Computed values

Q: What does HSE06 give for Ag at an interstitial site (Ag_i) in zinc blende ZnS (minimum-energy geometry along the jump path) (remark: a rival form or path lies close; not checked against measurements)?
A: The diagonal component of the isotropic elastic dipole tensor, P11 = P22 = P33 (charge state +1, EF at VBM, positive for lattice expansion) is 9.0 eV.

Task: estimate the r2SCAN result for Sc on Ga's site in zinc-blende GaSb in F-43m (in its lowest form at each charge) (remark: not checked against measurements).
Answer: isotropic elastic dipole in charge state 0 (positive for lattice expansion) 5.2 eV

Q: What does HSE06 give for interstitial Ag in zinc-blende GaP in F-43m (in the lowest form on its migration path) (remark: a rival form or path lies close; not checked against measurements)?
A: The diagonal component of the isotropic elastic dipole tensor, P11 = P22 = P33 (charge state +1, EF at VBM, positive for lattice expansion) is 9.8 eV.

Q: What does HSE06 give for K at an interstitial site (K_i) in CaF2 (calcium fluoride) in Fm-3m (minimum-energy geometry along the jump path) (remark: not checked against measurements)?
A: The diagonal component of the isotropic elastic dipole tensor, P11 = P22 = P33 (charge state +1, EF at VBM, positive for lattice expansion) is 11.2 eV.

Task: estimate the HSE06 result for K at an interstitial site (K_i) in cubic boron arsenide (minimum-energy geometry along the jump path) (remark: not checked against measurements).
Answer: diagonal component of the isotropic elastic dipole tensor, P11 = P22 = P33 (charge state +1, EF at VBM, positive for lattice expansion) 27.7 eV

Task: estimate the HSE06 result for a Fe substitutional on Si (FeSi) in zinc blende SiGe (ordered alloy, lowest-energy configuration for each charge state) (remark: not checked against measurements).
Answer: diagonal component of the isotropic elastic dipole tensor, P11 = P22 = P33 (charge state -1, EF at VBM, positive for lattice expansion) 2.1 eV